Simulation summary

Crystal	Symmetry	Method	Calculated widest gap near the Fermi level [eV]	Calculated gap between filled and empty levels [eV]
SnSi3	P3m1	mBJ	0.533	0.533